| formula | symmetry | method | remark | energy of mixing from Mg2Rh2Ge and Cd2Rh2Ge in the Immm structure [meV/atom] |
|---|---|---|---|---|
| ordered Mg1.5Cd0.5Rh2Ge | Cm | DFT (PBEsol) | doubtful: the cell and its end members may not have kept one structure | -2.592 |